Calculations on Hf2TiS3Se3 (Cm) with GLLB-SC yield a calculated VBM–CBM gap of 0.73 eV. With PW91, we obtain for C2 Ta1 Zr1 (R-3m) (uniaxial [0001] strain of -1.2%) an average DOS within approximately ±0.2 eV of the Fermi level of 0.278 states/eV per atom and an average electron speed at the Fermi level of 7.262 10⁵ m/s. Calculations on Ni4CuAl5 (P4/m) with WC (remark: doubtful: the average over energy may be far from the value at the Fermi level itself, and can even change the other way) yield an average DOS within approximately ±0.2 eV of the Fermi level of 0.349 states/eV per atom. Calculations on a nanosheet of Bi2 Ge1 Te4 with WC (remark: doubtful) yield a conduction band minimum below the vacuum level of 4.77 eV. Calculations on Hf1 O6 V2 (C222) (-3% biaxial strain in (100), no Poisson relaxation) with SevenNet-l3i5 (machine-learned potential) yield a strain-induced change in total energy of 13.60 meV/atom and an average in-plane stress (σxx + σyy)/2 (tensile > 0) of -3.598 GPa. Calculations on Mn3 N1 Zn1 (Pm-3m) with r²SCAN yield a net magnetization of 2.04 μB/atom. Calculations on Fe2CoNi (Pmmm) (+2% biaxial strain in the (100) plane) with MACE-MPA-0 (machine-learned potential) yield a strain-induced change in total energy of 7.601 meV/atom and an average in-plane stress (σxx + σyy)/2 (tensile > 0) of 5.329 GPa. With PW91, we obtain for B2 TaRu an average DOS within approximately ±0.2 eV of the Fermi level of 1.486 states/eV per atom. Calculations on a nanosheet of Nb1 S2 Se2 W1 (in-plane εxx = εyy = -0.75%) with r2SCAN+SOC yield an average DOS within approximately ±0.2 eV of the Fermi level of 0.528 states/eV per atom. Calculations on Ba2 In1 O6 Sb1 (P4/mmm) with GGA-PBEsol yield a lowest optical-branch frequency at the BZ center (negative for an imaginary mode) of 83.83 cm-1. With GGA-PBE, we obtain for 4H-SiC (P63mc) (-2.4% biaxial strain in the (0001) plane) a unit-cell parameter a of 3.020 Å, a lattice constant c of 10.18 Å, a mass density of 3.314 g/cm³, an average nearest-neighbour interatomic distance of 1.861 Å, a min. Si–1NN distance of 1.860 Å and a first-shell Si bond distance (max.) of 1.897 Å. In the lab, unstrained SiC (4-layer polytype, P63mc) shows a density of 3.2 g/cm³ (ceramic, sintered, mixed 4H/6H, powder with 1.69 wt% O). In the lab, unstrained SiC (4H, P63mc) shows a = 3.081, c = 10.085 Å. Calculations on B20 MnSi (P213) with PET-OMat-S (machine-learned potential) yield a ΔEf of -0.49 eV per atom. When it is measured, the formation enthalpy is -58.62 kJ/mol.